| Compound | Space group | Case | Functional | Result |
|---|---|---|---|---|
| Co3Ga2(110) surface | P4/mmm | 7.9 Å thick film | DFT (PBEsol) | surface energy 1.86 J/m² |
| ZrTa3C4 | R-3m | - | r2SCAN meta-GGA | lattice constant a 3.196 Å; lattice constant c 31.39 Å |
| TlCO2H | - | (001)-oriented film, thickness ~9 Å, Se replacing the outermost O atoms | DFT (PBEsol) | height between the outermost atoms 8.818 Å; distance from a replaced site to the nearest atom of the rest of the film 1.854 Å |
| CuGa4La2Rh3 | P-4m2 | Sn incorporated on the Ga sublattice (SnGa) (site 2 of 3), sublattice concentration 1/16 | HSE06 hybrid DFT | density of states within about 0.4 eV of the Fermi level 0.552 states/eV per atom |